Simulation summary

melt-quenched amorphous InGaZnO4 (quench rate 270 K/ps), Ga atom (with a share of the trapped electrons; neighbours O at 1.84, 1.88 and 1.97 Å; nearest metal Zn at 2.52 Å; 1.47 Å from the defect) at an O vacancy (charge 0; the missing O was bonded to 1 Ga and 2 Zn; nearest metals Ga at 1.5 Å, Zn at 1.7 Å, Zn at 1.9 Å, Ga at 2.7 Å and Ga at 2.7 Å) by LAK on r2SCAN geometries (remark: such values missed their lab check; a learned potential made the glass; includes a lasting rearrangement of the glass; the sign means little, as η is near 1) => nuclear quadrupole coupling constant C_Q of ⁷¹Ga -16.7 MHz, η (EFG) 0.84